formula  space group  case  functional  remark  result
W5Mo4  I4/mmm  -3% biaxial strain in the (100) plane  PBEsol  without LO-TO splitting  highest optical phonon frequency at Γ 270 cm⁻¹
BGa₃P₄  No. 38  -  PBEsol  -  formation energy per atom -0.25 eV atom⁻¹
CoNi₃Sc₆Zn₂  No. 107  +0.8% (001) biaxial strain  PBEsol  -  near-Fermi-level density of states (DOS, window half-width ≈ 0.4 eV) 0.697 states/eV per atom; elastic strain energy 1.168 meV per atom; avg. in-plane stress (+ = tension) 1.517 GPa
Ba2HfS2Se2  I4/mmm  +2.4% biaxial strain in the (001) plane, other dimensions held  SG4  without LO-TO splitting  highest optical phonon frequency at Γ 309 cm⁻¹
SrPbHf2O6  Imm2  -  r²SCANh  -  computed bandgap energy 4.67 eV
CdMgTe₂  No. 31  -  LDA  -  volume 33.0 A^3/atom
K4AuI2Cl  P2/m  -  r2SCAN  doubtful  harmonic mean of the directional hole effective masses 2.138 m_e
Pt2CoAl3  P4/mmm  +1.5% uniaxial strain along [110]  HISS  -  volume 13.2 A^3/atom
Br₆CrCu₂  No. 148  in the unit cell of Cu₂MoBr₆  PBEsol+DMFT  doubtful: differences from other cells or methods may come from unequal k-meshes, smearings or other settings  long-time d-shell moment in the paramagnet (maximum over sites) 2.340 μ_B; largest instantaneous d-shell magnetic moment 2.651 μ_B
Al4PAs2Sb  R3m  +2% uniaxial strain along [0001]  SOGGA  -  volume 23.8 A^3/atom
Cd₃HgSTe₃  No. 156  -1.5% uniaxial deformation along [112̄0]  Stillinger-Weber (force field)  -  lowest optical phonon frequency at Γ (imaginary shown as negative) 33.60 cm⁻¹
CsH (caesium hydride)  No. 160  -  PBEsol  without LO-TO splitting  highest optical phonon frequency at Γ 717 cm⁻¹
In₂P₂S₂SeTe₅  No. 1  +0.5% uniaxial deformation along [010]  PBEsol  -  lowest optical phonon frequency at Γ (imaginary shown as negative) 26.06 cm⁻¹
Ti6BSb2  P-62m  -  HSE06  -  lowest optical phonon frequency at Γ (imaginary shown as negative) 134.3 cm⁻¹
CaHMgSb  No. 129  -  HSE06  -  mass density 3.692 g/cc; average nearest-neighbor distance 2.625 Å; a-axis lattice constant 4.374 Å; lattice parameter c 8.799 Å; mean Sb-site bond distance (CN = 4) 2.845 Å
Se₂Ti₃  No. 139  -  BEEF-vdW  -  lowest optical phonon frequency at Γ (imaginary shown as negative) 78.96 cm⁻¹
Al2In2PAsSb2  Fmm2  +1% uniaxial strain along [100]  HSEsol  -  lowest optical phonon frequency at Γ (imaginary shown as negative) 64.59 cm⁻¹
Ag₃Cu  No. 139  -  EAM (force field)  -  elastic constant C44 54.53 GPa; Poisson's ratio (Hill) 0.362
BNiRh₂Sc  No. 123  -  PBEsol+DMFT  -  long-time d-shell moment in the paramagnet (maximum over sites) 0.035 μ_B; largest instantaneous d-shell magnetic moment 1.188 μ_B
Al₂As₆Ga₅Sb  No. 160  +1% uniaxial deformation along [112̄0]  HSE06  -  computed bandgap energy 0.49 eV
S₂Se₂TiW  No. 164  at a pressure of 6 GPa  rev-vdW-DF2  -  lowest optical phonon frequency at Γ (imaginary shown as negative) 50.96 cm⁻¹
TeS₂ (tellurium disulfide)  No. 5  [001], [010] shear strain component = +6.75%  PET-MAD-S 1.6+D3(BJ) (machine-learned potential)  doubtful: it relaxed to a cell whose proportions differ from the given one's by over 8%  elastic strain energy 12.59 meV per atom; shear stress σs 2.276 GPa
shirokshinite (F₂KMg₂NaO₁₀Si₄)  -  -1.5% uniaxial deformation along [100]  PBEsol  -  computed bandgap energy 5.29 eV
AsFrNa₂Se₄  No. 121  in the unit cell of FrNa₂AsS₄  r2SCAN  -  average nearest-neighbor distance 2.572 Å; average distance from the Se site to its first coordination shell 2.298 Å